Computed values

mBEEF gives Mg3Pd3Zn2 (Immm) a mean atomic volume of 15.2 Å3/atom.

SG4 predicts that InZn3Zr2 (Pmm2, No. 25) has a DOS within ~0.2 eV of EF of 0.536 states/eV per atom.

r2SCAN0 gives Zn2Mg2S3Te (P3m1, No. 156) (pressure: 6 GPa) a calculated VBM–CBM gap of 2.15 eV.

DFT-PBEsol predicts that Hg2Li2PSb (R3m, No. 160) has an E_form of -0.29 eV/atom.

DFT-HSE06 gives In5Ga2P5As2 (R3m) (at 1 GPa) a calculated VBM–CBM gap of 0.97 eV.

DFT (LDA) gives MgPb3Se3Te (R3m) a min. optical phonon freq. at Γ (imag. as negative) of 32.24 cm-1.

PET-MAD-S 1.6 (machine-learned potential) predicts that GaAlIn2Se4 (P1, No. 1) ((001) in-plane biaxial strain of +1.6%) has an E_strained − E_unstrained of 2.054 meV/atom and an average in-plane stress (tensile positive) of 0.737 GPa.

ωB97X gives KBa2SbO (P4/mmm) a calculated minimum vertical band gap of 4.727 eV.

r2SCAN+D4 predicts that MgCs2I3Cl (Immm, No. 71) has a mean atomic volume of 41.3 Å3/atom.

DFT-PBEsol predicts that Sc2AsO (R-3m, No. 166) has a min. optical phonon freq. at Γ (imag. as negative) of 177.8 cm-1, a ρph(300 K) in the ab plane of 63.66 μΩ-cm, a phonon-limited electrical resistivity ρc at 300 K of 70.20 μΩ-cm, a dimensionless electron–phonon coupling λel-ph of 0.835 and an electronic mean free path ℓ at 300 K of 2.395 nm.

PET-OMAD-S (machine-learned potential) predicts that Al2In2NSb3 (P-4m2, No. 115) has a G_VRH of 25.61 GPa, an E_Hill of 67.25 GPa, an elastic stiffness c11 of 97.44 GPa, an elastic stiffness c12 of 35.39 GPa, an elastic stiffness c13 of 47.35 GPa and an elastic stiffness c33 of 84.57 GPa.

MACE-MPA-0 (machine-learned potential) predicts that Sc4Ag4Al3Ga (Imm2) (remark: doubtful: the cell and its end members may not have kept one structure) has a formation energy referenced to the P-6m2 phases of ScAgGa and ScAgAl of -0.384 meV/atom.

rev-vdW-DF2 gives AlGaB2As4 (Cm, No. 8) (same cell size and shape as GaAlB2P4) a calculated minimum vertical band gap of 0.665 eV.

DFT-r2SCAN predicts that Sc6GaN7 (R-3) has an electron effective mass of 0.32 m_e.

DFT-r2SCAN gives Hg2CdMgTe4 (I-42m, No. 121) a min. optical phonon freq. at Γ (imag. as negative) of 21.85 cm-1.

DFT-r2SCAN predicts that Zr2HfGeO8 (I-42m, No. 121) has a relative permittivity εr (electronic contribution, averaged over directions) of 4.693, a n∞ (orientational average) of 2.166 and an optical anisotropy Δn (ne − no) of -0.092.